First-principles data

In2Al4AsPSb4 (P3m1) by PET-OMAD-S+D3(BJ) (machine-learned potential) -> energy of formation -0.06 eV per atom
SnP (I4mm) by r2SCAN (remark: doubtful: it includes the strain energy of another functional's geometry) -> energy of formation -0.01 eV per atom
GeBiGaTe4 (P2) by LDA -> energy of formation -0.06 eV per atom
α-NaFeO2-type NaInO2 (R-3m) by PBE+D3 (remark: doubtful: it includes the strain energy of another functional's geometry) -> energy of formation -1.71 eV per atom